DFT results

According to hybrid DFT (HSE06), Cs2SiSe4 (space group C2/m, #12) has a calculated band-gap energy of 2.9 eV.
According to DFT (r2SCAN), Al3BN4 (space group Cm, #8) has a formation energy per atom of -1.3 eV/atom.
According to r2SCAN+rVV10, a (1 1 1)-oriented surface of HgCu2SiTe3S (space group Cm, #8) has an E_surf of 0.5 J m-2.
At the DFT (r2SCAN) level, YAl (space group Cmcm) shows a ρ of 3.88 g/cm3, a cohesive energy of 4.32 eV/atom and a total density of states (TDOS) at EF of 0.635 per eV per atom. In the lab, it shows a density of 3.921 g/cm³ (X-ray density).